- Nb2W2Mo3 in C2/m, (100) surface, 9.9 Å film: HSE06 hybrid DFT (remark: doubtful: it includes the strain energy of another functional's geometry) specific surface energy 3.45 J m⁻²
- Au6InBi5 in R32: PET-OMat-S (machine-learned potential) GH 10.79 GPa, VRH Young's modulus 30.76 GPa, highest Γ-point phonon frequency of the simulation cell 136.0 cm⁻¹, energy of mixing ΔE_mix (reference states: AuBi and AuIn, both in space group P63/mmc) 2.096 meV atom⁻¹, Hill-averaged Poisson ratio 0.425
- Co3Cu3Pt2 in C222: r2SCAN meta-GGA Hill-averaged Poisson ratio 0.370, polycrystalline longitudinal sound velocity 4.552 km s⁻¹, S-wave velocity of the polycrystalline material 2.068 km s⁻¹, Debye temperature (elastic) 299.1 K
- Cd3Se4Sn in P4/mmm, Se_Cd× (site 1 of 2), 32 atoms per supercell: HSE06 hybrid DFT density of states within about 0.4 eV of the Fermi energy 0.061 states/eV per atom